Simulation summary

r2SCAN gives Ti3PtN [I4/mcm] a bare plasma frequency ω_pl of 2.48 eV, a √⟨v_F²⟩ of 2.73 ×10⁵ m/s, a ρ·λ of 24.9 ×10⁻¹⁶ Ω m², a lowest plasma frequency ω_p of 1.88 eV, a largest principal plasma frequency of 3.38 eV and a figure of merit ρλ along the optimal transport axis of 16.1 ×10⁻¹⁶ Ω m².
r2SCAN predicts that LaNiPO [P4/nmm] has a bare plasma frequency ω_pl of 4.01 eV, a √⟨v_F²⟩ of 5.54 ×10⁵ m/s, a ρ·λ of 17.1 ×10⁻¹⁶ Ω m², a lowest plasma frequency ω_p of 0.42 eV, a largest principal plasma frequency of 4.90 eV and a figure of merit ρλ along the optimal transport axis of 11.5 ×10⁻¹⁶ Ω m².
r2SCAN+rVV10 predicts that orthorhombic BaSr3Pd [Cmmm] has a bare plasma frequency ω_pl of 1.65 eV, a √⟨v_F²⟩ of 2.56 ×10⁵ m/s, a ρ·λ of 53.3 ×10⁻¹⁶ Ω m², a lowest plasma frequency ω_p of 1.48 eV, a largest principal plasma frequency of 1.90 eV and a figure of merit ρλ along the optimal transport axis of 41.0 ×10⁻¹⁶ Ω m².
r2SCAN predicts that tetragonal LaCu4 [I4/mmm] has a bare plasma frequency ω_pl of 5.35 eV, a √⟨v_F²⟩ of 6.13 ×10⁵ m/s, a ρ·λ of 11.1 ×10⁻¹⁶ Ω m², a lowest plasma frequency ω_p of 5.22 eV, a largest principal plasma frequency of 5.42 eV and a figure of merit ρλ along the optimal transport axis of 10.9 ×10⁻¹⁶ Ω m².
r2SCAN predicts that orthorhombic Ca2Pd2Au [Immm] has a bare plasma frequency ω_pl of 4.66 eV, a √⟨v_F²⟩ of 7.78 ×10⁵ m/s, a ρ·λ of 17.9 ×10⁻¹⁶ Ω m², a lowest plasma frequency ω_p of 3.98 eV, a largest principal plasma frequency of 5.25 eV and a figure of merit ρλ along the optimal transport axis of 14.0 ×10⁻¹⁶ Ω m².
r2SCAN predicts that hexagonal YMgPt2P2 [P63/mmc] has a bare plasma frequency ω_pl of 5.01 eV, a √⟨v_F²⟩ of 7.30 ×10⁵ m/s, a ρ·λ of 15.0 ×10⁻¹⁶ Ω m², a lowest plasma frequency ω_p of 4.52 eV, a largest principal plasma frequency of 5.23 eV and a figure of merit ρλ along the optimal transport axis of 14.0 ×10⁻¹⁶ Ω m².
r2SCAN gives Ta2OsB2 [P4/mnc] a bare plasma frequency ω_pl of 3.22 eV, a √⟨v_F²⟩ of 3.51 ×10⁵ m/s, a ρ·λ of 17.9 ×10⁻¹⁶ Ω m², a lowest plasma frequency ω_p of 3.14 eV, a largest principal plasma frequency of 3.38 eV and a figure of merit ρλ along the optimal transport axis of 16.1 ×10⁻¹⁶ Ω m².
r2SCAN predicts that orthorhombic V2FeCoP2 [Pmc21] has a bare plasma frequency ω_pl of 0.76 eV, a √⟨v_F²⟩ of 1.05 ×10⁵ m/s, a ρ·λ of 95.6 ×10⁻¹⁶ Ω m², a lowest plasma frequency ω_p of 0.56 eV, a largest principal plasma frequency of 0.95 eV and a figure of merit ρλ along the optimal transport axis of 63.5 ×10⁻¹⁶ Ω m².
r2SCAN gives rhombohedral TaRu3 [R-3m] a bare plasma frequency ω_pl of 4.17 eV, a √⟨v_F²⟩ of 2.97 ×10⁵ m/s, a ρ·λ of 9.73 ×10⁻¹⁶ Ω m², a lowest plasma frequency ω_p of 3.97 eV, a largest principal plasma frequency of 4.27 eV and a figure of merit ρλ along the optimal transport axis of 9.62 ×10⁻¹⁶ Ω m².
r2SCAN predicts that tetragonal Zr12PtIn3 [P4/mmm] has a bare plasma frequency ω_pl of 2.65 eV, a √⟨v_F²⟩ of 2.35 ×10⁵ m/s, a ρ·λ of 18.3 ×10⁻¹⁶ Ω m², a lowest plasma frequency ω_p of 2.22 eV, a largest principal plasma frequency of 2.84 eV and a figure of merit ρλ along the optimal transport axis of 15.9 ×10⁻¹⁶ Ω m².
r2SCAN predicts that orthorhombic BaRhAs2 [Cmcm] has a bare plasma frequency ω_pl of 3.54 eV, a √⟨v_F²⟩ of 4.92 ×10⁵ m/s, a ρ·λ of 20.9 ×10⁻¹⁶ Ω m², a lowest plasma frequency ω_p of 2.67 eV, a largest principal plasma frequency of 4.35 eV and a figure of merit ρλ along the optimal transport axis of 15.3 ×10⁻¹⁶ Ω m².
r2SCAN gives orthorhombic Ba2In3Sn4 [Cmce] a bare plasma frequency ω_pl of 3.23 eV, a √⟨v_F²⟩ of 5.50 ×10⁵ m/s, a ρ·λ of 28.5 ×10⁻¹⁶ Ω m², a lowest plasma frequency ω_p of 2.30 eV, a largest principal plasma frequency of 3.72 eV and a figure of merit ρλ along the optimal transport axis of 22.3 ×10⁻¹⁶ Ω m².
r2SCAN gives NaAmS2 [R-3m] a bare plasma frequency ω_pl of 1.64 eV, a √⟨v_F²⟩ of 2.02 ×10⁵ m/s, a ρ·λ of 41.4 ×10⁻¹⁶ Ω m², a lowest plasma frequency ω_p of 0.81 eV, a largest principal plasma frequency of 1.92 eV and a figure of merit ρλ along the optimal transport axis of 31.9 ×10⁻¹⁶ Ω m².
r2SCAN gives Y6Cu2Au [Immm] a bare plasma frequency ω_pl of 1.85 eV, a √⟨v_F²⟩ of 2.06 ×10⁵ m/s, a ρ·λ of 32.2 ×10⁻¹⁶ Ω m², a lowest plasma frequency ω_p of 1.56 eV, a largest principal plasma frequency of 2.24 eV and a figure of merit ρλ along the optimal transport axis of 21.7 ×10⁻¹⁶ Ω m².
r2SCAN predicts that Ce2TaMoN6 [P21/c] has a bare plasma frequency ω_pl of 2.33 eV, a √⟨v_F²⟩ of 2.52 ×10⁵ m/s, a ρ·λ of 24.4 ×10⁻¹⁶ Ω m², a lowest plasma frequency ω_p of 2.13 eV, a largest principal plasma frequency of 2.46 eV and a figure of merit ρλ along the optimal transport axis of 22.7 ×10⁻¹⁶ Ω m².
r2SCAN+rVV10 gives La4IrPTe2 [P2/m] a bare plasma frequency ω_pl of 2.08 eV, a √⟨v_F²⟩ of 2.63 ×10⁵ m/s, a ρ·λ of 31.8 ×10⁻¹⁶ Ω m², a lowest plasma frequency ω_p of 1.60 eV, a largest principal plasma frequency of 2.28 eV and a figure of merit ρλ along the optimal transport axis of 26.4 ×10⁻¹⁶ Ω m².
r2SCAN gives monoclinic Pt2Zn [P2/m] a bare plasma frequency ω_pl of 6.17 eV, a √⟨v_F²⟩ of 6.74 ×10⁵ m/s, a ρ·λ of 9.21 ×10⁻¹⁶ Ω m², a lowest plasma frequency ω_p of 5.27 eV, a largest principal plasma frequency of 7.24 eV and a figure of merit ρλ along the optimal transport axis of 6.56 ×10⁻¹⁶ Ω m².
r2SCAN predicts that triclinic Fe2VS4 [P-1] has a bare plasma frequency ω_pl of 1.48 eV, a √⟨v_F²⟩ of 1.78 ×10⁵ m/s, a ρ·λ of 41.5 ×10⁻¹⁶ Ω m², a lowest plasma frequency ω_p of 1.16 eV, a largest principal plasma frequency of 1.83 eV and a figure of merit ρλ along the optimal transport axis of 28.2 ×10⁻¹⁶ Ω m².
r2SCAN predicts that monoclinic Ba2Zr6O13 [C2/m] has a bare plasma frequency ω_pl of 1.90 eV, a √⟨v_F²⟩ of 5.36 ×10⁵ m/s, a ρ·λ of 73.7 ×10⁻¹⁶ Ω m², a lowest plasma frequency ω_p of 0.15 eV, a largest principal plasma frequency of 3.27 eV and a figure of merit ρλ along the optimal transport axis of 24.9 ×10⁻¹⁶ Ω m².
r2SCAN predicts that trigonal V10Ga6N [P-31m] has a bare plasma frequency ω_pl of 2.20 eV, a √⟨v_F²⟩ of 2.42 ×10⁵ m/s, a ρ·λ of 26.2 ×10⁻¹⁶ Ω m², a lowest plasma frequency ω_p of 1.54 eV, a largest principal plasma frequency of 3.14 eV and a figure of merit ρλ along the optimal transport axis of 13.7 ×10⁻¹⁶ Ω m².
r2SCAN gives tetragonal YAuIn2 [I4/mmm] a bare plasma frequency ω_pl of 5.04 eV, a √⟨v_F²⟩ of 8.65 ×10⁵ m/s, a ρ·λ of 17.3 ×10⁻¹⁶ Ω m², a lowest plasma frequency ω_p of 3.97 eV, a largest principal plasma frequency of 5.49 eV and a figure of merit ρλ along the optimal transport axis of 14.7 ×10⁻¹⁶ Ω m².
r2SCAN gives trigonal Pt2ZnIn2 [P-3m1] a bare plasma frequency ω_pl of 6.34 eV, a √⟨v_F²⟩ of 10.1 ×10⁵ m/s, a ρ·λ of 12.5 ×10⁻¹⁶ Ω m², a lowest plasma frequency ω_p of 5.60 eV, a largest principal plasma frequency of 6.67 eV and a figure of merit ρλ along the optimal transport axis of 11.4 ×10⁻¹⁶ Ω m².
r2SCAN gives NbCoNi [Cmcm] a bare plasma frequency ω_pl of 2.17 eV, a √⟨v_F²⟩ of 2.22 ×10⁵ m/s, a ρ·λ of 26.2 ×10⁻¹⁶ Ω m², a lowest plasma frequency ω_p of 2.14 eV, a largest principal plasma frequency of 2.19 eV and a figure of merit ρλ along the optimal transport axis of 23.4 ×10⁻¹⁶ Ω m².
r2SCAN predicts that tetragonal PtIn4 [P4/mmm] has a bare plasma frequency ω_pl of 6.88 eV, a √⟨v_F²⟩ of 10.3 ×10⁵ m/s, a ρ·λ of 11.3 ×10⁻¹⁶ Ω m², a lowest plasma frequency ω_p of 6.75 eV, a largest principal plasma frequency of 7.12 eV and a figure of merit ρλ along the optimal transport axis of 10.8 ×10⁻¹⁶ Ω m².
r2SCAN predicts that Ca6Ni2Ag [Immm] has a bare plasma frequency ω_pl of 2.44 eV, a √⟨v_F²⟩ of 3.11 ×10⁵ m/s, a ρ·λ of 27.4 ×10⁻¹⁶ Ω m², a lowest plasma frequency ω_p of 2.42 eV, a largest principal plasma frequency of 2.45 eV and a figure of merit ρλ along the optimal transport axis of 26.6 ×10⁻¹⁶ Ω m².
r2SCAN predicts that Mg2Pd8As [Immm] has a bare plasma frequency ω_pl of 4.27 eV, a √⟨v_F²⟩ of 5.90 ×10⁵ m/s, a ρ·λ of 16.6 ×10⁻¹⁶ Ω m², a lowest plasma frequency ω_p of 3.96 eV, a largest principal plasma frequency of 4.65 eV and a figure of merit ρλ along the optimal transport axis of 14.6 ×10⁻¹⁶ Ω m².
r2SCAN predicts that Hf2CrAl3 [P63/mmc] has a bare plasma frequency ω_pl of 2.98 eV, a √⟨v_F²⟩ of 3.80 ×10⁵ m/s, a ρ·λ of 22.7 ×10⁻¹⁶ Ω m², a lowest plasma frequency ω_p of 2.66 eV, a largest principal plasma frequency of 3.53 eV and a figure of merit ρλ along the optimal transport axis of 17.5 ×10⁻¹⁶ Ω m².
r2SCAN gives BaSrZrNbO6 [F-43m] a bare plasma frequency ω_pl of 3.46 eV, a √⟨v_F²⟩ of 5.29 ×10⁵ m/s and a ρ·λ of 21.8 ×10⁻¹⁶ Ω m².
r2SCAN gives orthorhombic Rh5PdAl6 [Immm] a bare plasma frequency ω_pl of 4.45 eV, a √⟨v_F²⟩ of 4.62 ×10⁵ m/s, a ρ·λ of 15.1 ×10⁻¹⁶ Ω m², a lowest plasma frequency ω_p of 4.14 eV, a largest principal plasma frequency of 4.69 eV and a figure of merit ρλ along the optimal transport axis of 12.5 ×10⁻¹⁶ Ω m².
r2SCAN+rVV10 predicts that Ba2Pd3AuSb4 [P-4m2] has a bare plasma frequency ω_pl of 4.01 eV, a √⟨v_F²⟩ of 5.90 ×10⁵ m/s, a ρ·λ of 19.2 ×10⁻¹⁶ Ω m², a lowest plasma frequency ω_p of 2.93 eV, a largest principal plasma frequency of 4.45 eV and a figure of merit ρλ along the optimal transport axis of 15.9 ×10⁻¹⁶ Ω m².
r2SCAN+rVV10 predicts that Cu2GeTe3 [Fdd2] has a bare plasma frequency ω_pl of 0.79 eV, a √⟨v_F²⟩ of 2.82 ×10⁵ m/s, a ρ·λ of 233 ×10⁻¹⁶ Ω m², a lowest plasma frequency ω_p of 0.55 eV, a largest principal plasma frequency of 1.00 eV and a figure of merit ρλ along the optimal transport axis of 155 ×10⁻¹⁶ Ω m².
r2SCAN gives hexagonal ThAl2 [P6/mmm] a bare plasma frequency ω_pl of 2.18 eV, a √⟨v_F²⟩ of 5.21 ×10⁵ m/s, a ρ·λ of 57.3 ×10⁻¹⁶ Ω m², a lowest plasma frequency ω_p of 1.94 eV, a largest principal plasma frequency of 2.28 eV and a figure of merit ρλ along the optimal transport axis of 52.8 ×10⁻¹⁶ Ω m².